Simulation summary

rhombohedral NaFe₂BiO₆ (space group No. 146) was studied in r²SCAN, where its lattice constant a equals 5.375 Å and its lattice constant c equals 13.06 Å.
Within GAM, a Si_{As} center (site 1 of 3) in rhombohedral GaAl₆As₇ (space group No. 146) (site fraction 1/28) (remark: doubtful: it includes the strain energy of another functional's geometry) is found to have a substitution energy of 1.7 eV.
Within r2SCAN+D3(BJ), a P_{S} center (site 1 of 3) in trigonal TiPt₄S₃Se₇ (space group No. 156) (site fraction 1/9) is found to have a lattice constant a of 3.648 Å, a lattice constant c of 26.77 Å, a mean distance from the doped site to its 3 nearest neighbours of 2.375 Å and a change in volume per atom of -0.874 %.
A Sb_{Ta} center (site 4 of 4) in a sheet of Ta₄WSe₁₀ (site fraction 1/8) was studied in HSE, where its density of states within about 0.4 eV of the Fermi level equals 0.268 states/eV per atom.